reaction of TiF3-NHTi(OH)3 (a model cluster for the oxidized titanium nitride surface) with H2O2 in water that breaks the Ti–N bond without O–O cleavage, 3 additional explicit H₂O, etchant at 1 mol L⁻¹, path starting with binding of the new group at the metal center
functional: r²SCAN-D4/SMD//B3LYP-D4
remark: this method missed its lab check; the change with temperature is unreliable; the metal has fewer neighbors than in many solids, so may react far more easily than its film; the metal may hold too few waters; ωB97M-V's barriers on metals are below measured ones; forms with a further bridge, which can be much lower, were left out
log10 of the per-bond transition state theory rate in s⁻¹ at 80 °C in 1 M etchant: 8.5

Si-Si bond oxidation of Si(OH)3-Si(SiH3)2GeH3 (SiGe cluster model) by HO2⁻ in aqueous solution, 3 extra explicit H2O, [etchant] = 1 M, multistep oxidation pathway
functional: LC-ωPBE-D3(BJ)/SMD//B3LYP-D4
remark: this method missed its lab check; the change with temperature is unreliable
log10 of the per-bond transition state theory rate in s⁻¹ at 80 °C in 1 M etchant: 2.7

rupture of the silicon–oxygen bond of the low-k organosilicate model compound Si(CH3)F2-OSiH3 by HF in an aqueous medium, associative attack at 1 molar etchant, with 3 more water molecules included explicitly
functional: ωB97M-V/C-PCM//B3LYP-D4
remark: this method missed its lab check; the change with temperature is unreliable
log10 of the per-bond transition state theory rate in s⁻¹ at 80 °C in 1 M etchant: 2.2

reaction of HfF3-NH2 (a model cluster for the oxidized hafnium nitride surface) with H2O2 in water that breaks the Hf–N bond without O–O cleavage, 3 additional explicit H₂O, etchant at 1 mol L⁻¹, path starting with binding of the new group at the metal center
functional: PBE0-D3(BJ)/SMD//B3LYP-D4
remark: this method missed its lab check; the change with temperature is unreliable; the metal has fewer neighbors than in many solids, so may react far more easily than its film; the metal may hold too few waters; ωB97M-V's barriers on metals are below measured ones
log10 of the per-bond transition state theory rate in s⁻¹ at 80 °C in 1 M etchant: 5.1

aqueous cleavage of the Sn-O bond of Sn(OH)3-OGa(OH)2(H2O) (a cluster model of an oxide of In, Ga, Zn or Sn, such as IGZO or ITO) by oxalic acid, 3 additional explicit H₂O, etchant at 1 mol L⁻¹, path starting with binding of the new group at the metal center
functional: ωB97M-V/C-PCM//B3LYP-D4
remark: this method missed its lab check; rough, as its top isn't a saddle; the metal has fewer neighbors than in many solids, so may react far more easily than its film; the metal may hold too few waters; ωB97M-V's barriers on metals are below measured ones; forms with a further bridge, which can be much lower, were left out
log10 of the per-bond transition state theory rate in s⁻¹ at 25 °C in 1 M etchant: 2.2

aqueous scission of the silicon–nitrogen bond in Si(CH3)2(NH2)-NHSiH3 (a molecular model for SiCN) by H3PO4 in the presence of H3O⁺, 3 extra explicit H2O, [preassociated etchant] = 1 M, associative mechanism
functional: PBE0-D3(BJ)/SMD//B3LYP-D4
remark: this method missed its lab check; the change with temperature is unreliable; the vibrations don't confirm a saddle; ωB97M-V's Si-N barriers are far below those from measured etch rates
log10 of the per-bond transition state theory rate in s⁻¹ at 80 °C with 1 M preformed etchant complex: 8.8
log10 of the per-bond transition state theory rate in s⁻¹ at 160 °C with 1 M preformed etchant complex: 9.6

the aqueous oxidation of the Si-H bond of Si(OSiH3)2(SiH3)-H (a cluster model of silicon's native oxide) by H2SO5, 3 further explicit waters, etchant at 1 mol/L, its parts already together, multistep oxidation
functional: PBE0-D3(BJ)/SMD//B3LYP-D4
remark: this method missed its lab check; the change with temperature is unreliable
log10 of the per-bond transition state theory rate in s⁻¹ at 80 °C with 1 M preformed etchant complex: -3.9
log10 of the per-bond transition state theory rate in s⁻¹ at 130 °C with 1 M preformed etchant complex: -3.1

water-induced Mo–O bond scission in aqueous MoO2(OH)-OMoO2OH (a molecular model of MoO3), 1 additional explicit water molecule(s), neat water, hydrolysis pathway
functional: PBE0-D3(BJ)/SMD//B3LYP-D4
remark: this method missed its lab check; the change with temperature is unreliable; the metal has fewer neighbors than in many solids, so may react far more easily than its film; the metal may hold too few waters; ωB97M-V's barriers on metals are below measured ones; forms with a further bridge, which can be much lower, were left out
log10 of the pseudo-first-order Eyring rate constant per bond in s⁻¹ at 80 °C in pure water: 7.1
log10 of the pseudo-first-order Eyring rate constant per bond in s⁻¹ at 160 °C in pure water: 6.6

the aqueous cleavage of the Si-N bond of Si(CH3)(OH)2-NHSiH3 (a cluster model of SiCN) by H2PO4⁻, 3 further explicit waters, etchant at 1 mol/L, associative path
functional: ωB97M-V/C-PCM//B3LYP-D4
remark: this method missed its lab check; the change with temperature is unreliable; ωB97M-V's Si-N barriers are far below those from measured etch rates
log10 of the per-bond transition state theory rate in s⁻¹ at 80 °C in 1 M etchant: 0.6
log10 of the per-bond transition state theory rate in s⁻¹ at 160 °C in 1 M etchant: 0.8

the aqueous oxidation of the Si-Si bond of Si(OH)3-Si(SiH3)3 (a cluster model of silicon) by H2O2, 3 further explicit waters, etchant at 1 mol/L, multistep oxidation
functional: r²SCAN-D4/SMD//B3LYP-D4
remark: this method missed its lab check; the change with temperature is unreliable
log10 of the per-bond transition state theory rate in s⁻¹ at 80 °C in 1 M etchant: 1.2

the aqueous cleavage of the B-N bond of B(NH2)(OH)-NHB(NH2)2 (a cluster model of boron nitride) by H3PO4, 3 further explicit waters, etchant at 1 mol/L, associative path
functional: LC-ωPBE-D3(BJ)/SMD//B3LYP-D4
remark: this method missed its lab check; the change with temperature is unreliable; probably overstates the barrier, as another protonated group would leave first
log10 of the per-bond transition state theory rate in s⁻¹ at 80 °C in 1 M etchant: 4.8
log10 of the per-bond transition state theory rate in s⁻¹ at 160 °C in 1 M etchant: 6.3

the aqueous cleavage of the Zr-O bond of Zr(OH)3-OZr(OH)3 (a cluster model of ZrO2) by water, 2 further explicit waters, in pure water, hydrolysis
functional: LC-ωPBE-D3(BJ)/SMD//B3LYP-D4
remark: this method missed its lab check; the change with temperature is unreliable; rough, as its top isn't a saddle; the metal has fewer neighbors than in many solids, so may react far more easily than its film; the metal may hold too few waters; ωB97M-V's barriers on metals are below measured ones; forms with a further bridge, which can be much lower, were left out
log10 of the pseudo-first-order Eyring rate constant per bond in s⁻¹ at 80 °C in pure water: 5.6
log10 of the pseudo-first-order Eyring rate constant per bond in s⁻¹ at 160 °C in pure water: 6.9

the aqueous cleavage of the Si-H bond of Si(SiH3)2F-H (a cluster model of silicon) by OH⁻ with N(CH3)4⁺, 3 further explicit waters, etchant at 1 mol/L, its parts already together, associative path
functional: PBE0-D3(BJ)/SMD//B3LYP-D4
remark: this method missed its lab check; the change with temperature is unreliable
log10 of the per-bond transition state theory rate in s⁻¹ at 80 °C with 1 M preformed etchant complex: 7.3

aqueous cleavage of the Si-H bond of SiH(NH2)2-H (a cluster model of hydrogen-rich nitride or polysilazane) by HF, associative attack at 1 molar etchant, with 3 more water molecules included explicitly
functional: PBE0-D3(BJ)/SMD//B3LYP-D4
remark: this method missed its lab check; the change with temperature is unreliable; probably overstates the barrier, as another protonated group would leave first
log10 of the per-bond transition state theory rate in s⁻¹ at 80 °C in 1 M etchant: 0.9

Si-Si bond rupture of Si(OH)-Si under attack by OH⁻ (with N(CH3)4⁺) in aqueous solution, at a corner of a ten-atom cage of silicon with H caps, as on a (111) face (cluster model), 3 additional explicit water molecules, 1 M preassociated etchant, direct pathway without adduct formation
functional: ωB97M-V/C-PCM//B3LYP-D4
remark: this method missed its lab check; the change with temperature is unreliable; a lower path may exist
log10 of the per-bond transition state theory rate in s⁻¹ at 80 °C with 1 M preformed etchant complex: 3.2

the aqueous oxidation of the Ge-H bond of GeH3-H by peracetic acid with HF, 3 further explicit waters, etchant at 1 mol/L, its parts already together, one-step oxidation
functional: ωB97M-V/C-PCM//B3LYP-D4
remark: this method missed its lab check; the change with temperature is unreliable; B3LYP-D4 and ωB97M-V disagree, so the saddle may be misplaced; probably too high, as this functional overestimates saddles with a long O-O bond; ωB97M-V's barriers for Ge and SiGe are far above those from measured etch rates
log10 of the per-bond transition state theory rate in s⁻¹ at 80 °C with 1 M preformed etchant complex: -10.0

hydrolysis of the Si–O bond of Si(CH3)F2-OSiH3 (a low-k organosilicate cluster model) in aqueous solution, pure water, 3 explicit water molecules added, via the associative pathway
functional: LC-ωPBE-D3(BJ)/SMD//B3LYP-D4
remark: this method missed its lab check; the change with temperature is unreliable
log10 of the pseudo-first-order Eyring rate constant per bond in s⁻¹ at 80 °C in pure water: 1.0
log10 of the pseudo-first-order Eyring rate constant per bond in s⁻¹ at 160 °C in pure water: 1.6

the aqueous cleavage of the Sn-O bond of Sn(CH3)(OH)2-OSn(OH)2CH3 (a cluster model of a tin-oxo resist) by water (helped by NH3), 3 further explicit waters, etchant at 1 mol/L, hydrolysis
functional: LC-ωPBE-D3(BJ)/SMD//B3LYP-D4
remark: this method missed its lab check; the change with temperature is unreliable; the metal has fewer neighbors than in many solids, so may react far more easily than its film; the metal may hold too few waters; ωB97M-V's barriers on metals are below measured ones; forms with a further bridge, which can be much lower, were left out
log10 of the per-bond transition state theory rate in s⁻¹ at 80 °C in 1 M etchant: 7.4

the aqueous cleavage of the Si-O bond of Si(OH)3-OSi(NH2)3 (a cluster model of silicon oxynitride) by water (helped by H3PO4), 3 further explicit waters, etchant at 1 mol/L, associative path
functional: ωB97M-V/C-PCM//B3LYP-D4
remark: this method missed its lab check; the change with temperature is unreliable
log10 of the per-bond transition state theory rate in s⁻¹ at 80 °C in 1 M etchant: -1.4
log10 of the per-bond transition state theory rate in s⁻¹ at 160 °C in 1 M etchant: 0.3

aqueous cleavage of the Si-Si bond of SiH-Si at a corner of a ten-atom cage cut from silicon and capped with H, as on a (111) face (a cluster model of silicon) by water (helped by H3PO4), associative attack at 1 molar etchant, with 3 more water molecules included explicitly
functional: ωB97M-V/C-PCM//B3LYP-D4
remark: this method missed its lab check; the change with temperature is unreliable
log10 of the per-bond transition state theory rate in s⁻¹ at 80 °C in 1 M etchant: -13.7
log10 of the per-bond transition state theory rate in s⁻¹ at 160 °C in 1 M etchant: -10.5

wet-etch step in which aqueous F⁻ breaks the Si-O bond of the SiO2 cluster model Si(OH)2F-OSiH3, associative attack at 1 molar etchant, with 2 more water molecules included explicitly
functional: DLPNO-CCSD(T)/CBS//B3LYP-D4 plus ωB97M-V/SMD solvation
remark: this method missed its lab check; the change with temperature is unreliable
log10 of the per-bond transition state theory rate in s⁻¹ at 80 °C in 1 M etchant: 4.8

acidic Si–O hydrolysis by H3O⁺(aq) in borosilicate glass modeled as the SiF3–OB(OH)2 cluster, associative attack at 1 molar etchant, with 3 more water molecules included explicitly
functional: PBE0-D3(BJ)/SMD//B3LYP-D4
remark: this method missed its lab check; the change with temperature is unreliable; probably too high, as the hydronium must stay beside the bond
log10 of the per-bond transition state theory rate in s⁻¹ at 80 °C in 1 M etchant: 2.3
log10 of the per-bond transition state theory rate in s⁻¹ at 160 °C in 1 M etchant: 2.3

aqueous cleavage of the Si-H bond of Si(CH3)3-H (a cluster model of hydrogen-rich SiC or SiCO) by water, adduct-free direct route in pure H₂O, 3 explicit waters in addition to the reactants
functional: DLPNO-CCSD(T)/CBS//B3LYP-D4 plus ωB97M-V/SMD solvation
remark: this method missed its lab check; the change with temperature is unreliable
log10 of the pseudo-first-order Eyring rate constant per bond in s⁻¹ at 80 °C in pure water: -15.7
log10 of the pseudo-first-order Eyring rate constant per bond in s⁻¹ at 160 °C in pure water: -11.5

the aqueous cleavage of the Si-O bond of Si(OH)2F-OH by F⁻, 3 further explicit waters, etchant at 1 mol/L, associative path
functional: DLPNO-CCSD(T)/CBS//B3LYP-D4 plus ωB97M-V/SMD solvation
remark: this method missed its lab check
log10 of the per-bond transition state theory rate in s⁻¹ at 25 °C in 1 M etchant: -0.9

reaction in water of the H2PO4⁻ anion with the silicon nitride model compound Si(OH)F2-NHSiH3 to break the Si–N bond, associative attack at 1 molar etchant, with 3 more water molecules included explicitly
functional: r²SCAN-D4/SMD//B3LYP-D4
remark: this method missed its lab check; the change with temperature is unreliable; ωB97M-V's Si-N barriers are far below those from measured etch rates
log10 of the per-bond transition state theory rate in s⁻¹ at 80 °C in 1 M etchant: 9.8
log10 of the per-bond transition state theory rate in s⁻¹ at 160 °C in 1 M etchant: 8.5

SiH2(OH)-SiH3 + HF + H3O⁺ (aqueous Si–Si cleavage, Si cluster model), 3 extra explicit H2O, [preassociated etchant] = 1 M, associative mechanism
functional: r²SCAN-D4/SMD//B3LYP-D4
remark: this method missed its lab check; the change with temperature is unreliable
log10 of the per-bond transition state theory rate in s⁻¹ at 80 °C with 1 M preformed etchant complex: -3.7

Ge-O bond cleavage of GeH3-OH by aqueous OH⁻, associative attack at 1 molar etchant, with 3 more water molecules included explicitly
functional: DLPNO-CCSD(T)/CBS//B3LYP-D4 plus ωB97M-V/SMD solvation
remark: this method missed its lab check; the change with temperature is unreliable
log10 of the per-bond transition state theory rate in s⁻¹ at 80 °C in 1 M etchant: 4.5

silicon oxidation by aqueous H2SO5 in the cluster approximation (Si-Si bond of SiHF2-SiH3), 3 additional explicit water molecules, 1 M preassociated etchant, stepwise oxidation
functional: ωB97M-V/C-PCM//B3LYP-D4
remark: this method missed its lab check; the change with temperature is unreliable
log10 of the per-bond transition state theory rate in s⁻¹ at 80 °C with 1 M preformed etchant complex: -1.9
log10 of the per-bond transition state theory rate in s⁻¹ at 130 °C with 1 M preformed etchant complex: -1.2

aqueous Zr(OH)F2-OZr(OH)3 + HF2⁻ reaction (Zr–O cleavage, ZrO2 cluster model), 3 additional explicit H₂O, etchant at 1 mol L⁻¹, path starting with binding of the new group at the metal center
functional: LC-ωPBE-D3(BJ)/SMD//B3LYP-D4
remark: this method missed its lab check; the change with temperature is unreliable; the metal has fewer neighbors than in many solids, so may react far more easily than its film; the metal may hold too few waters; ωB97M-V's barriers on metals are below measured ones; forms with a further bridge, which can be much lower, were left out
log10 of the per-bond transition state theory rate in s⁻¹ at 80 °C in 1 M etchant: 5.7

water-induced Si–O bond scission in aqueous Si(OSiH3)(OH)2-OSiH3 (a molecular model of SiO2), pure water, 4 explicit water molecules added, via the associative pathway
functional: ωB97M-V/C-PCM//B3LYP-D4
remark: this method missed its lab check; the change with temperature is unreliable
log10 of the pseudo-first-order Eyring rate constant per bond in s⁻¹ at 80 °C in pure water: -2.7
log10 of the pseudo-first-order Eyring rate constant per bond in s⁻¹ at 160 °C in pure water: -2.0

F⁻/NH4⁺-driven aqueous cleavage of the Si-N bond in the SiO_xN_y model cluster Si(OSiH3)(NH2)2-NHSiH3, 3 extra explicit H2O, [preassociated etchant] = 1 M, associative mechanism
functional: r²SCAN-D4/SMD//B3LYP-D4
remark: this method missed its lab check; the change with temperature is unreliable; probably overstates the barrier, as another protonated group would leave first; ωB97M-V's Si-N barriers are far below those from measured etch rates
log10 of the per-bond transition state theory rate in s⁻¹ at 80 °C with 1 M preformed etchant complex: 5.1

the aqueous oxidation of the Si-H bond of SiH(SiH3)2-H (a cluster model of silicon) by HO2⁻, no further explicit waters, etchant at 1 mol/L, multistep oxidation
functional: DLPNO-CCSD(T)/CBS//B3LYP-D4 plus ωB97M-V/SMD solvation
remark: this method missed its lab check; the change with temperature is unreliable; with so few waters the barrier may be far off
log10 of the per-bond transition state theory rate in s⁻¹ at 80 °C in 1 M etchant: 6.1